Relaxed structures from a DFT study of these cases:
- the reaction NiCl2(N2H4)* + N2H4(g) → NiCl2(N2H4)2* at the added Ni atom (originally bonded to 3 Ni) on Ni(111) with an adatom
- the reaction NiCl2(N2H4)2* → NiCl2(N2H4)2(g) at the added Ni atom (originally bonded to 3 Ni) on Ni(111) with an adatom
- the reaction Ni* + 2 HCl(g) + 2 N2H4(g) → NiCl2(N2H4)2(g) + H2(g) at the added Ni atom (originally bonded to 3 Ni) on Ni(111) with an adatom
- the etch reaction Ni(s) + 2 HCl(g) + 2 N2H4(g) → NiCl2(N2H4)2(g) + H2(g) of bulk Ni (Fm-3m)
- the added Ni atom (originally bonded to 3 Ni) carrying 2 Cl and 1 N2H4 on Ni(111) with an adatom
- the added Ni atom (originally bonded to 3 Ni) carrying 2 Cl and 2 N2H4 on Ni(111) with an adatom

They can include metastable forms and reference structures, such as a clean host or a free molecule. Learned potentials proposed many of the starting structures, and made any amorphous part.

A slab (Cl2H8N4Ni76, net moment 58 μB), relaxed in r2SCAN+rVV10 with the first 25 atoms held:
90
Lattice="12.2514 0 0 6.1257 10.61 0 0 0 25" pbc="T T F"
Ni 1.225 0.707 6
Ni 3.675 0.707 6
Ni 6.126 0.707 6
Ni 8.576 0.707 6
Ni 11.026 0.707 6
Ni 2.45 2.829 6
Ni 4.901 2.829 6
Ni 7.351 2.829 6
Ni 9.801 2.829 6
Ni 12.251 2.829 6
Ni 3.675 4.951 6
Ni 6.126 4.951 6
Ni 8.576 4.951 6
Ni 11.026 4.951 6
Ni 13.477 4.951 6
Ni 4.901 7.073 6
Ni 7.351 7.073 6
Ni 9.801 7.073 6
Ni 12.251 7.073 6
Ni 14.702 7.073 6
Ni 6.126 9.195 6
Ni 8.576 9.195 6
Ni 11.026 9.195 6
Ni 13.477 9.195 6
Ni 15.927 9.195 6
Ni 2.447 1.416 7.968
Ni 4.897 1.416 7.975
Ni 7.349 1.416 7.968
Ni 9.81 1.425 7.986
Ni 12.243 1.427 7.994
Ni 3.656 3.54 8
Ni 6.12 3.539 7.977
Ni 8.572 3.535 7.965
Ni 11.024 3.516 7.974
Ni 13.499 3.536 7.984
Ni 4.896 5.668 7.991
Ni 7.356 5.658 7.976
Ni 9.827 5.669 8.001
Ni 12.248 5.686 7.987
Ni 14.704 5.656 7.974
Ni 6.132 7.783 7.976
Ni 8.584 7.78 7.977
Ni 11.025 7.761 8.008
Ni 13.466 7.774 7.978
Ni 15.933 7.773 7.988
Ni 7.35 9.907 7.985
Ni 9.803 9.902 7.982
Ni 12.248 9.905 7.97
Ni 14.703 9.905 7.981
Ni 17.153 9.909 7.981
Ni 12.227 4.234 9.829
Ni 8.545 2.126 9.947
Ni 4.92 4.231 9.941
Ni 9.768 4.239 9.913
Ni 12.249 8.521 9.942
Ni 14.702 8.523 9.937
Ni 2.456 0.002 9.956
Ni 4.898 0.004 9.963
Ni 7.341 0.009 9.955
Ni 1.243 2.106 9.957
Ni 3.679 2.108 9.954
Ni 6.117 2.122 9.959
Ni 7.349 4.248 9.955
Ni 3.7 6.377 10.001
Ni 6.145 6.371 9.957
Ni 8.568 6.371 9.961
Ni 13.497 6.393 9.962
Ni 4.916 8.494 9.954
Ni 7.362 8.486 9.962
Ni 9.794 8.498 9.964
Ni 6.141 10.596 9.961
Ni 15.92 10.603 9.953
Ni 11.007 2.111 10.08
Ni 14.681 4.234 10.056
Ni 11.041 6.346 10.135
Ni 12.623 3.22 11.872
Cl 14.717 5.767 11.919
N 11.363 6.144 12.169
H 12.293 6.531 12.325
Cl 10.853 1.738 12.365
H 10.486 4.373 12.476
H 3.436 2.003 12.651
N 11.38 4.798 12.729
H 10.688 6.726 12.663
H 1.455 1.361 12.984
H 3.127 3.541 12.997
N 1.561 2.339 13.249
N 2.995 2.597 13.356
H 11.405 4.862 13.747
H 13.451 2.395 14.198

A slab (Cl2H8N4Ni76, net moment 58.3 μB), relaxed in r2SCAN+rVV10 with the first 25 atoms held:
90
Lattice="12.2514 0 0 6.1257 10.61 0 0 0 25" pbc="T T F"
Ni 1.225 0.707 6
Ni 3.675 0.707 6
Ni 6.126 0.707 6
Ni 8.576 0.707 6
Ni 11.026 0.707 6
Ni 2.45 2.829 6
Ni 4.901 2.829 6
Ni 7.351 2.829 6
Ni 9.801 2.829 6
Ni 12.251 2.829 6
Ni 3.675 4.951 6
Ni 6.126 4.951 6
Ni 8.576 4.951 6
Ni 11.026 4.951 6
Ni 13.477 4.951 6
Ni 4.901 7.073 6
Ni 7.351 7.073 6
Ni 9.801 7.073 6
Ni 12.251 7.073 6
Ni 14.702 7.073 6
Ni 6.126 9.195 6
Ni 8.576 9.195 6
Ni 11.026 9.195 6
Ni 13.477 9.195 6
Ni 15.927 9.195 6
Ni 2.449 1.417 7.98
Ni 4.9 1.413 7.966
Ni 7.35 1.416 7.971
Ni 9.819 1.425 8.003
Ni 12.239 1.422 7.996
Ni 3.68 3.535 7.967
Ni 6.123 3.532 7.966
Ni 8.577 3.539 7.979
Ni 11.021 3.519 7.978
Ni 13.474 3.541 7.975
Ni 4.9 5.655 7.971
Ni 7.354 5.662 7.976
Ni 9.812 5.662 7.98
Ni 12.252 5.676 8.014
Ni 14.684 5.671 7.996
Ni 6.124 7.781 7.978
Ni 8.582 7.788 7.976
Ni 11.03 7.775 7.981
Ni 13.479 7.763 7.996
Ni 15.923 7.779 7.971
Ni 7.351 9.906 7.982
Ni 9.803 9.892 7.999
Ni 12.254 9.905 7.977
Ni 14.703 9.907 7.977
Ni 17.152 9.904 7.982
Ni 8.553 2.117 9.941
Ni 2.479 4.225 9.918
Ni 7.332 4.239 9.936
Ni 9.791 4.237 9.928
Ni 12.243 4.234 9.911
Ni 3.703 6.368 9.942
Ni 8.537 6.363 9.939
Ni 12.267 8.525 9.926
Ni 14.721 8.504 9.949
Ni 2.451 0.006 9.964
Ni 4.905 0.018 9.956
Ni 7.356 0.009 9.958
Ni 1.248 2.121 9.957
Ni 3.687 2.122 9.96
Ni 6.125 2.125 9.956
Ni 4.902 4.243 9.955
Ni 6.121 6.363 9.963
Ni 11.002 6.374 10.017
Ni 4.899 8.482 9.957
Ni 7.338 8.489 9.955
Ni 9.797 8.498 9.993
Ni 6.132 10.594 9.954
Ni 15.923 10.602 9.96
Ni 11.032 2.118 10.09
Ni 13.503 6.367 10.092
Ni 10.946 4.622 12.095
N 13.446 6.285 12.125
H 13.46 4.288 12.168
Cl 10.415 7.107 12.18
Cl 11.396 2.309 12.378
H 8.39 4.99 12.442
H 12.802 7.015 12.432
H 8.712 3.406 12.509
H 14.369 6.457 12.521
N 12.905 5.03 12.611
N 9.092 4.319 12.761
H 13.034 4.955 13.621
N 9.092 4.379 14.225
H 9.793 3.698 14.513
H 9.481 5.292 14.451

A slab (Cl2H8N4Ni76, net moment 58.4 μB), relaxed in r2SCAN+rVV10 with the first 25 atoms held:
90
Lattice="12.2514 0 0 6.1257 10.61 0 0 0 25" pbc="T T F"
Ni 1.225 0.707 6
Ni 3.675 0.707 6
Ni 6.126 0.707 6
Ni 8.576 0.707 6
Ni 11.026 0.707 6
Ni 2.45 2.829 6
Ni 4.901 2.829 6
Ni 7.351 2.829 6
Ni 9.801 2.829 6
Ni 12.251 2.829 6
Ni 3.675 4.951 6
Ni 6.126 4.951 6
Ni 8.576 4.951 6
Ni 11.026 4.951 6
Ni 13.477 4.951 6
Ni 4.901 7.073 6
Ni 7.351 7.073 6
Ni 9.801 7.073 6
Ni 12.251 7.073 6
Ni 14.702 7.073 6
Ni 6.126 9.195 6
Ni 8.576 9.195 6
Ni 11.026 9.195 6
Ni 13.477 9.195 6
Ni 15.927 9.195 6
Ni 2.448 1.414 7.982
Ni 4.902 1.415 7.971
Ni 7.351 1.412 7.972
Ni 9.811 1.423 7.992
Ni 12.24 1.424 7.993
Ni 3.663 3.543 8.004
Ni 6.124 3.533 7.972
Ni 8.569 3.533 7.962
Ni 11.025 3.521 7.984
Ni 13.488 3.542 7.969
Ni 4.905 5.66 7.976
Ni 7.354 5.657 7.971
Ni 9.821 5.672 7.996
Ni 12.243 5.672 8.004
Ni 14.703 5.662 7.974
Ni 6.132 7.783 7.978
Ni 8.584 7.781 7.974
Ni 11.027 7.761 8.004
Ni 13.471 7.764 7.997
Ni 15.929 7.782 7.978
Ni 7.351 9.905 7.984
Ni 9.807 9.902 7.971
Ni 12.252 9.901 7.973
Ni 14.701 9.904 7.979
Ni 17.154 9.907 7.977
Ni 1.241 2.129 9.946
Ni 8.551 2.123 9.949
Ni 4.927 4.243 9.946
Ni 9.763 4.237 9.895
Ni 12.243 4.211 9.896
Ni 3.718 6.384 9.944
Ni 8.559 6.371 9.95
Ni 12.257 8.514 9.946
Ni 4.901 0 9.96
Ni 7.347 0.003 9.956
Ni 3.695 2.111 9.958
Ni 6.124 2.121 9.957
Ni 7.351 4.247 9.955
Ni 2.462 4.252 10.005
Ni 6.141 6.37 9.96
Ni 13.511 6.377 10.004
Ni 4.914 8.491 9.956
Ni 7.362 8.486 9.962
Ni 9.793 8.507 9.953
Ni 14.711 8.505 9.952
Ni 6.143 10.594 9.955
Ni 8.586 10.605 9.956
Ni 15.921 10.596 9.954
Ni 11.017 2.111 10.071
Ni 11.024 6.362 10.101
H 1.677 1.384 12.117
Cl 14.228 5.38 12.105
N 11.158 6.242 12.133
Ni 12.659 3.569 12.222
H 10.294 4.445 12.263
Cl 11.002 1.872 12.362
H 12.061 6.637 12.391
H 3.375 3.249 12.539
H 10.419 6.806 12.553
N 11.128 4.889 12.658
H 3.704 1.668 12.76
N 1.746 2.136 12.821
N 3.128 2.437 13.101
H 1.341 1.755 13.673
H 11.003 4.916 13.672
